First-principles data

PBE predicts that HfTiO4 (Cm) (+2% uniaxial deformation along [010], cell otherwise fixed) has a strain energy per atom of 3.957 meV atom⁻¹ and a uniaxial tensile stress (negative in compression) of 4.588 GPa.
PBEsol gives w-BN (+1.5% (0001) biaxial strain, out-of-plane dimension fixed) a strain energy per atom of 8.581 meV atom⁻¹ and a direction-averaged in-plane stress σip (positive for tension) of 15.22 GPa.
PBE+D3(BJ)+SOC predicts that CdI2-type MgI2 (applied [1-100]–[11-20] shear of +1.12%) has a strain energy per atom of 0.226 meV atom⁻¹ and a shear stress component of 0.198 GPa.
LDA predicts that cubic BaTiO3 (applied [110]–[001] shear of +1.8%) has a strain energy per atom of 1.641 meV atom⁻¹ and a shear stress component of 2.390 GPa.
PBE predicts that orthorhombic LaInO3 (Pnma) (+2% isotropic strain within the (001) plane) has a strain energy per atom of 6.758 meV atom⁻¹ and a direction-averaged in-plane stress σip (positive for tension) of 3.841 GPa.
rigid-ion Morse (force field) gives BaSrTi2O6 (Amm2) (-1% biaxial strain in the (010) plane) (remark: doubtful) a strain energy per atom of 2.761 meV atom⁻¹ and a direction-averaged in-plane stress σip (positive for tension) of -3.621 GPa.
GFN1-xTB (tight binding) gives WS2 (P6_3/mmc) (+2% (0001) biaxial strain, out-of-plane dimension fixed) a strain energy per atom of 9.986 meV atom⁻¹ and a direction-averaged in-plane stress σip (positive for tension) of 4.511 GPa.
GFN1-xTB (tight binding) predicts that SnGeSi4N8 (Pm) (-3% isotropic strain within the (001) plane) has a strain energy per atom of 20.25 meV atom⁻¹ and a direction-averaged in-plane stress σip (positive for tension) of -9.492 GPa.
PBE gives Ba2HfZrO6 (P4/mmm) (+4.5% uniaxial strain along [100], other dimensions held) a strain energy per atom of 23.82 meV atom⁻¹ and a uniaxial tensile stress (negative in compression) of 11.14 GPa.
PET-MAD-S 1.6 (machine-learned potential) predicts that Hf4TiC2N3 (R3m) (-1.5% strain applied along the [0001] axis) has a strain energy per atom of 2.818 meV atom⁻¹ and a uniaxial tensile stress (negative in compression) of -5.172 GPa.
PW91 predicts that a 2D sheet of GaSe (uniaxially strained by -1% along a shortest lattice vector) has a strain energy per atom of 0.771 meV atom⁻¹ and an in-plane uniaxial stress (+ tensile, − compressive) of -0.687 N/m.
PBE gives a 2D sheet of MoTe2 (uniaxially strained by +1.5% along a shortest lattice vector) a strain energy per atom of 1.619 meV atom⁻¹ and an in-plane uniaxial stress (+ tensile, − compressive) of 0.982 N/m.
MACE-MPA-0 (machine-learned potential) gives ST12 Ge (+1.5% uniaxial deformation along [110], cell otherwise fixed) a strain energy per atom of 1.776 meV atom⁻¹ and a uniaxial tensile stress (negative in compression) of 1.725 GPa.
PET-MAD-S 1.6 (machine-learned potential) predicts that WTiSi2 (Pmm2) (+2% isotropic strain within the (001) plane) has a strain energy per atom of 7.795 meV atom⁻¹ and a direction-averaged in-plane stress σip (positive for tension) of 4.181 GPa.
LDA gives Ta2NbSi6 (C222) (-1.5% (001) biaxial strain, out-of-plane dimension fixed) (remark: doubtful: it includes the strain energy of another functional's geometry) a strain energy per atom of -10.56 meV atom⁻¹.
PET-MAD-S 1.6 (machine-learned potential) gives 21R-SiC (-1.6% isotropic strain within the (0001) plane) a strain energy per atom of 9.325 meV atom⁻¹ and a direction-averaged in-plane stress σip (positive for tension) of -9.330 GPa.
SevenNet-0 (machine-learned potential) gives CaCu5-type YCo5 (-2.25% strain applied along the [0001] axis) a strain energy per atom of 3.799 meV atom⁻¹ and a uniaxial tensile stress (negative in compression) of -3.880 GPa.
PET-OMAD-S+D3(BJ) (machine-learned potential) predicts that GaNbS4 (P2/m) (-1.5% isotropic strain within the (100) plane) has a strain energy per atom of 3.920 meV atom⁻¹ and a direction-averaged in-plane stress σip (positive for tension) of -2.370 GPa.
WC predicts that NaAg4Br5 (C2/m) (+2.4% (001) biaxial strain, out-of-plane dimension fixed) has a strain energy per atom of 8.512 meV atom⁻¹ and a direction-averaged in-plane stress σip (positive for tension) of 2.288 GPa.
PET-OMat-S+D3(BJ) (machine-learned potential) gives Mo2S3Te (P3m1) (-0.75% strain applied along the [0001] axis) a strain energy per atom of 0.196 meV atom⁻¹ and a uniaxial tensile stress (negative in compression) of -0.441 GPa.
SevenNet-0 (machine-learned potential) predicts that CuSeO4 (Cmcm) (-0.75% strain applied along the [100] axis) has a strain energy per atom of 0.220 meV atom⁻¹ and a uniaxial tensile stress (negative in compression) of -0.742 GPa.
PBE+D3(BJ) predicts that BiSbS2I2 (Pmn21) (+1.5% uniaxial strain along [100], other dimensions held) has a strain energy per atom of 1.228 meV atom⁻¹ and a uniaxial tensile stress (negative in compression) of 0.882 GPa.
EAM (force field) gives Co3Pt2Ni3 (P-4m2) (+2% (001) biaxial strain, out-of-plane dimension fixed) a strain energy per atom of 11.49 meV atom⁻¹ and a direction-averaged in-plane stress σip (positive for tension) of 7.509 GPa.
LDA predicts that Mg10GeBi (C2) (+1.6% isotropic strain within the (001) plane) (remark: doubtful) has a strain energy per atom of 2.595 meV atom⁻¹.